GGA-PBEsol run on orthorhombic ordered Ba5As0.5P2.5 (Amm2) (remark: doubtful: the cell and its end members may not have kept one structure) finished: E_mix (ref. Ba5As3 and Ba5P3, both P63/mcm) = 1.236 meV per atom
r²SCAN run on tetragonal Ga2TiZr2 (101) surface (P4/mbm), t_film = 11.6 Å finished: average distance from each atom to its closest neighbor = 2.664 angstrom, slab thickness between the outermost nuclei = 10.67 angstrom, shortest nearest-neighbor distance = 2.482 angstrom
PET-OMat-S (machine-learned potential) run on tetragonal AlMnSi (110) surface (I4mm), t_film = 4.2 Å finished: specific surface energy = 1.55 J/m2
r²SCAN+rVV10 run on rhombohedral CaNi2Pd (R-3m), neutral point defect V_Pd (6-fold site), calculated in a cell of 36 atoms finished: density of states N(E) averaged over approximately EF ± 0.4 eV = 0.695 states/eV per atom, spin polarization P close to the Fermi level = -52.97 %, total spin moment ms of the cell = 9.397 μ_B, largest atomic spin magnetic moment = 0.635 μ_B
GGA-PBEsol run on MgAu7Al2 (Fmmm), Ag substituting for Au (11-fold site), 1 in 21 finished: density of states N(E) averaged over approximately EF ± 0.4 eV = 0.295 states/eV per atom
HSE run on tetragonal Ge2Sn (001) surface (I41/amd), d_slab = 4.5 Å, hydrogen termination finished: computed band gap = 2.96 eV
r²SCAN run on Ti4MoNi (P4/mmm), neutral Mo-on-Ti antisite (next to 4 Mo, 1 Ni and 9 Ti), 24-atom cell, from the pure elements finished: defect formation enthalpy ΔHf = -0.51 eV
HISS+SOC run on cubic Bi2HgSn (110) surface (Fm-3m), t_film = 8.1 Å finished: computed band gap = 0.00 eV
r²SCAN run on triclinic CoF12Sb2 (P-1) (remark: doubtful: it includes the strain energy of another functional's geometry) finished: formation energy = -2.42 eV per atom
HISS run on rhombohedral ordered Ga0.5Al0.5Bi (11-20) surface (R3m), t_film = 11.2 Å (remark: doubtful: it includes the strain energy of another functional's geometry) finished: specific surface energy = 0.47 J/m2
GGA-PBEsol run on rhombohedral AlAs2Ga4P3 (R3m) finished: aggregate shear-wave velocity VS = 3.323 km/s, ΘD (elastic) = 397.1 K
HSE run on orthorhombic PbSn2Te3 (Immm) finished: average volume per atom = 33.0 Å³ per atom
HSE12s run on ordered Mg0.2Cd0.8O, film, in (001) orientation,, ~9 Å thick, outermost Cd replaced by Zn finished: IP = 6.63 eV
LDA run on Ge5Si2C (Pm), neutral C vacancy, 32-atom cell finished: density of states N(E) averaged over approximately EF ± 0.4 eV = 0.193 states/eV per atom
r²SCAN run on orthorhombic Cu2FeSe4Si (Fmm2) (remark: not the ground state) finished: magnetization M = 0.50 μB/atom
r²SCAN run on tetragonal Ir4NbV3 (I4/mmm) finished: formation energy = -0.55 eV per atom